How well do first-principles methods describe monoclinic NbTe2?

Density
- calculated, rev-vdW-DF2: 7.35 g/cm³
- calculated, DFT-PBEsol: 7.604 g/cm³
- calculated, PBE+D3(BJ): 7.697 g/cm³
- calculated, r²SCAN+D3(BJ): 7.324 g/cm³
- calculated, r²SCAN+D4: 7.15 g/cm³
- calculated, r²SCAN+rVV10: 7.23 g/cm³
- calculated, vdW-DF-cx: 7.55 g/cm³
- calculated, DFT-PBE: 7.098 g/cm³
- calculated, DFT-r2SCAN: 6.97 g/cm³
- calculated, optB86b-vdW: 7.36 g/cm³
- calculated, vdW-DF3-opt2: 7.4 g/cm³
- expt.: 7.6 g/cm³
- expt.: 7.37 g/cm³ (monoclinic, distorted octahedral)
- expt.: 7.62 g/cm³